Calculated properties

## BeCd2ZnS4 [No. 160], (11-20)-oriented surface, thickness t = 3.8 Å
r2SCAN results
surface energy: 0.28 J/m2

## Mg5Sc3 [I4/mmm], neutral Mg vacancy (next to 8 Mg), 32-atom cell, Mg-rich
r2SCAN results
formation energy: 1.58 eV

## V2Sn [No. 139], (101)-oriented surface, thickness t = 15.2 Å
r2SCAN results
work function: 3.44 eV

## TiPtSe4, 2D form
r2SCAN results
electron affinity: 4.84 eV

## LuCuAl [No. 189], (10-10)-oriented surface, thickness t = 12.1 Å
r2SCAN results
surface energy: 1.74 J/m2

## PtSbSe [No. 198], (001)-oriented surface, thickness t = 6.3 Å
rev-vdW-DF2 results
remark: doubtful: it includes the strain energy of another functional's geometry
surface energy: 0.69 J/m2

## Ba2Y2Ge2O [No. 139], (100)-oriented surface, thickness t = 7.0 Å
r²SCAN+D3(BJ) results
work function: 2.92 eV

## In3Ga3AlP7 [R3m], Cd substituting for In (site 3 of 3), 1 in 9
r2SCAN results
substitution energy: 1.13 eV